Calculated properties

compound	space group	case	method	remark	E_vac − E_VBM [eV]
monoclinic Ba2GaSnAs	No. 11	(010) slab, 6.9 Å slab	WC	-	2.98
triclinic CoSb2O3Br2	No. 2	atomically thin sheet, layer number N = 1	vdW-DF2	not the ground state	5.80
trigonal cadmium diiodide (CdI2)	No. 164	atomically thin sheet, layer number N = 1	rVV10	-	6.41
hexagonal Ta3TeI7	No. 186	atomically thin sheet, 2-layer	optB88-vdW	doubtful	5.34
LaBiO4	-	slab cut parallel to the (001) plane, ~10 Å thick, indexed on the ordered crystal's axes	HISS	-	7.32
rhombohedral NaGdSe2	No. 166	(11-20) slab, 6.2 Å slab	DFT-HSE06	-	4.77
HfS2Cl2	-	Te substituting for Cl in a sheet, 1 in 12	DFT-PBEsol	-	5.78
Ca2Pd2Bi	C2/c	(100) surface, 9.7 Å film	DFT-PBEsol	-	2.91
monoclinic Hf3TiS2Se6	No. 12	atomically thin sheet, 2-layer	DFT-r2SCAN	-	5.78
monoclinic In3Al2AsSb4	No. 5	(100) slab, 9.9 Å slab	DFT-HSE06	-	5.11
RhPoBr	-	neutral polonium vacancy defect (Vac_Po) in a sheet, 36-atom host supercell	LAK	doubtful	4.91
TaMoReSe6	Cm	sheet, 3 layers	r2SCAN+D3(BJ)	doubtful	5.00
tetragonal LaAgOSe	No. 129	(100) slab, 4.1 Å slab	DFT (LDA)	-	4.76
trigonal SrPtWO6	No. 149	(11-20) slab, 10.5 Å slab	DFT-r2SCAN	doubtful: a missing or small moment may come from starting with too little spin, or none	5.90
hexagonal SrZnSi	No. 194	(11-20) slab, 8.5 Å slab	optB86b-vdW	-	3.67
monoclinic ordered Mg0.25Zn0.75S	No. 8	(010) slab, 3.8 Å slab	r2SCAN+D3(BJ)	-	6.64
Ca2LaSbO6	P21/c	(001) surface, 4.1 Å film	r2SCAN+D4	-	3.91
SrCaTi2O6	I-42m	(100) surface, 10.8 Å film	DFT-PBEsol	-	6.33
YInSe2	R3m	(11-20) surface, 4.0 Å film	DFT (LDA)	-	5.54
rhombohedral InSnTe	No. 166	atomically thin sheet, layer number N = 1	rev-vdW-DF2	-	4.93
orthorhombic RbAgH2Br4	No. 23	(010) slab, 8.1 Å slab	HISS	-	7.47
rhombohedral SrHfP2	No. 160	(11-20) slab, 9.6 Å slab	DFT-HSE06	-	3.56
rhombohedral rubidium bisulfide (RbHS)	No. 160	(11-20) slab, 15.5 Å slab	DFT-r2SCAN	-	4.82
trigonal InAl3N2P2	No. 156	(11-20) slab, 8.8 Å slab	DFT-PBEsol	-	4.74